{"formula": "clean (111) facet of Cu", "case": "reaction WCl5 → WCl4* + Cl*, cell footprint 0.88 nm²", "xc": "RPBE//r2SCAN+rVV10", "remark": "not checked against measurements", "reaction energy to the adsorbed products, relative to the separated reactants [eV]": -0.05}
{"formula": "reaction CCHCHC* + O* → CCHCC* + OH* on the Mo(110) surface", "xc": "rev-vdW-DF2", "remark": "not checked against measurements", "reaction energy at infinite separation of the adsorbed species [eV]": 1.10}
{"formula": "H-elimination step cyclo[C(CH2CH3)CH2CH2CH2CH2CH]* → cyclo[C(CH2CH3)CH2CH2CH2CHCH]* + H* on an Ru(0001) slab", "xc": "rev-vdW-DF2", "remark": "not checked against measurements", "reaction energy at infinite separation of the adsorbed species [eV]": -0.64}
{"formula": "bare (100) face of TiN", "case": "reaction Mo(cht)(CO)3 → C10H7MoO3* + H* (by C-H scission, with the H going to the surface's N; Mo(cht)(CO)3 = tricarbonyl(cycloheptatriene)molybdenum), cell footprint 1.16 nm²", "xc": "rev-vdW-DF2//r2SCAN+rVV10", "remark": "not checked against measurements", "reaction energy from the separated reactants to the adsorbed products, with the surface annealed [eV]": -0.32}
{"formula": "CH3CH2CH3* dissociation to CH3CH2CH2* + H* on the CoAl(110) surface exposing both Al and Co", "xc": "r2SCAN+rVV10//rev-vdW-DF2", "remark": "not checked against measurements; the slab's lower magnetic state isn't used", "reaction energy at infinite separation of the adsorbed species [eV]": -0.41}
{"formula": "clean (110) facet of W", "case": "reaction SiMe2Cl2 → SiC2H6* + Cl* + Cl* (SiMe2Cl2 = dichlorodimethylsilane), cell footprint 1.13 nm²", "xc": "RPBE//r2SCAN+rVV10", "remark": "not checked against measurements", "reaction energy from the separated reactants to the adsorbed products, with the surface annealed [eV]": -1.60}
{"formula": "amorphous HfO2 surface bearing 6.7 OH groups per nm²", "case": "reaction [C2H3O2]* + Hf(OtBu)4 → OtBu* + [C2H3O2]Hf(OtBu)3* (Hf(OtBu)4 = tetrakis(tert-butoxo)hafnium) at a full inhibitor layer of acetic acid (bound by AcOH + OH* → C2H3O2* + H2O; 6.7 per nm²), cell footprint 1.19 nm²", "xc": "ωB97M-V//r2SCAN+rVV10", "remark": "not checked against measurements; one patch of a glass that a learned potential made; other bonds change too", "reaction energy to the adsorbed products, relative to the separated reactants [eV]": 0.65}
{"formula": "reaction MoO* → Mo* + O* on Mo/Si-terminated tetragonal MoSi2(110)", "xc": "RPBE//rev-vdW-DF2", "remark": "this method puts whole depositions too far uphill", "reaction energy at infinite separation of the adsorbed species [eV]": 0.27}
{"formula": "splitting of surface-bound C2H6 into 2 surface-bound CH3 fragments on the ruthenium/silicon-terminated (110) face of CsCl-type RuSi", "xc": "rev-vdW-DF2", "remark": "not checked against measurements", "reaction energy at infinite separation of the adsorbed species [eV]": 0.78}
{"formula": "carbon-depositing step CH2C* → CH2* + C* on the (0001) face of cobalt", "xc": "RPBE//rev-vdW-DF2", "remark": "not checked against measurements", "reaction energy at infinite separation of the adsorbed species [eV]": 0.95}
{"formula": "reaction Al(CH3CH(CH3)O)(C2H5)* → Al(CH3CH(CH3)O)* + C2H5* on Al-terminated γ-TiAl(110)", "xc": "RPBE//rev-vdW-DF2", "remark": "this method puts whole depositions too far uphill", "reaction energy at infinite separation of the adsorbed species [eV]": 0.59}
{"formula": "the reaction AlH(CH3)2* + IrF6* → AlH(CH3)2F* + IrF5* on Al/Ir-terminated IrAl(110)", "xc": "r2SCAN+rVV10//rev-vdW-DF2", "remark": "this method puts whole depositions too far uphill; a bond is so stretched that an adsorbate may be little more than its pieces; the surface itself rearranges", "reaction energy at infinite separation of the adsorbed species [eV]": -3.11}